DFT results

monoclinic HfO₂ (P2₁/c, no. 14), Ru in an interstitial position, charge +2, spin 1, about Ci symmetry, nucleus: Hf with 7 O at 2.02 to 2.29 Å, 4.73 Å from the atom with the most spin, mean of 2 alike | HSE (remark: hardly checked against measurements for such a metal; the ground state is unsure; the isotropic part lacks core polarization) | hafnium-177 hyperfine interaction tensor eigenvalue closest to zero 3.48 MHz | ¹⁷⁷Hf principal hyperfine coupling constant (middle by magnitude) 3.56 MHz | ¹⁷⁷Hf A-tensor eigenvalue of largest magnitude 5.12 MHz